compound  symmetry  theory  remark  mixing energy relative to LiBaBiCl6 and LiBaBiI6 in the P312 structure [meV atom⁻¹]
BiBaLiI5Cl  P1  DFT-LDA  doubtful: it includes the strain energy of another functional's geometry  -5.84